Simulation summary

free-standing wurtzite (P6_3mc) GaN(0001) slab with 7 cation layers, 2 × 2, OH⁻ and H⁺ adsorbed on the positive and negative faces respectively, 3 of each per cell, 1 Al for Ga per 35 Å² cell in the outermost cation layer on the negative side | r²SCAN+rVV10 (remark: not checked against measurements) | average bond-vector distortion on doping, cation layer 7 counted from the P⁺ face 0.04 Å